{"compound": "the reaction Ru(cymene)(tmm)* → Ru(CH2C(CH)CH2)(cymene)* + H* on Ru(0001) precovered with 10.1 H per nm²", "system": "1.59 nm² cell, cymene: p-cymene, tmm: trimethylenemethane", "method": "optB88-vdW//rev-vdW-DF2", "remark": "the same calculation in rev-vdW-DF2 missed its lab check on clean surfaces' barriers; the search may have missed a lower arrangement of the layer; any barrier to entering the layer is left out", "apparent activation barrier, referenced to the gas-phase reactant [eV]": -1.02}
{"compound": "HCOOH(a) → COOH(a) + H(a) on the Mo(110) surface with a preadsorbed fluorine density of 10.7 atoms/nm²", "system": "in-plane cell area 1.12 nm²", "method": "r2SCAN+rVV10//rev-vdW-DF2", "remark": "the same calculation in rev-vdW-DF2 missed its lab check on clean surfaces' barriers; the layer has a lower arrangement that the search missed; the barrier may be too high, as the path starts above the reactants' lowest state; the layer rearranges into a higher form than its reference, and a lower one may exist; any barrier to entering the layer is left out", "apparent activation barrier, referenced to the gas-phase reactant [eV]": -1.24}